First-principles data

Formula & Symmetry & Theory & Mean U of the most electronegative anion's p shell by ACBN0 [eV] \\
\hline
Ni$_{2}$FeSbO$_{6}$ & R3 & PBEsol with ACBN0's U's & 5.3 \\
magnesium zinc selenide MgZn$_{3}$Se$_{4}$ & I$\bar{4}$2m & PBEsol with ACBN0's U's & 4.8 \\